the reaction Ni(CH2CHCH2)2* → Ni(CH2CHCH2)(CH2CCH2)* + H* on Si-terminated NiSi2(111) precovered with 5.2 CH3 per nm², 1.15 nm² cell
functional: optB88-vdW//rev-vdW-DF2
remark: the same calculation in rev-vdW-DF2 missed its lab check on clean surfaces' barriers; the surface itself rearranges; it binds differently on the clean surface
ΔΔE_TS (covered − clean, each vs. gas phase): 1.49 eV